First-principles data

[optB88-vdW] Cs2Rb2OIBr (I4mm): volume = 38.8 Å³ per atom
[PBEsol+D3] Ag2GaBTe4 (I-4): formation energy = 0.04 eV per atom